Al<sub>5</sub>GaSb<sub>2</sub>As<sub>4</sub> in P3m1 by optB88-vdW (remark: doubtful: it includes the strain energy of another functional's geometry) => energy of mixing from Ga3SbAs2 and Al3SbAs2 in the P3m1 structure 9.726 meV/atom
Al<sub>3</sub>Ga<sub>3</sub>Sb<sub>2</sub>As<sub>4</sub> in P3m1 by optB88-vdW (remark: doubtful: it includes the strain energy of another functional's geometry) => energy of mixing from Ga3SbAs2 and Al3SbAs2 in the P3m1 structure 3.256 meV/atom